DFT results

Measurements on unstrained W (cubic, Im-3m) find a density of 19.3 g/cm³. With DFT-r2SCAN, we obtain for W in Im-3m (+0.75% uniaxial strain along [110]) a density ρ of 19.14 g/cc, an average nearest-neighbor distance of 2.738 angstrom, a minimum first-shell coordination distance d_min of W of 2.738 angstrom, a maximum first-shell bond length around tungsten of 2.756 angstrom and an average Poisson strain of -0.228 %. Calculations on MgMo2S4 in Fd-3m, no. 227 with DFT-r2SCAN yield a density ρ of 4.303 g/cc, an average nearest-neighbor distance of 2.390 angstrom, an a-axis length of 10.21 angstrom and a mean bond length between the S site and its 4 nearest neighbours of 2.441 angstrom. With DFT-r2SCAN, we obtain for Ag2Zn4AlSi in P-6m2, no. 187 a density ρ of 6.691 g/cc, an average nearest-neighbor distance of 2.576 angstrom, an a-axis length of 4.375 angstrom, a unit-cell parameter c of 7.968 angstrom and a mean bond length between the Ag site and its 11 nearest neighbours of 2.729 angstrom. Calculations on TaWNb4 in Cmmm, no. 65 with DFT-PBEsol yield a density ρ of 11.88 g/cc, an average nearest-neighbor distance of 2.802 angstrom, an a-axis length of 4.583 angstrom, a lattice constant b of 9.785 angstrom, a unit-cell parameter c of 4.590 angstrom and a mean bond length between the Nb site and its 8 nearest neighbours of 2.819 angstrom.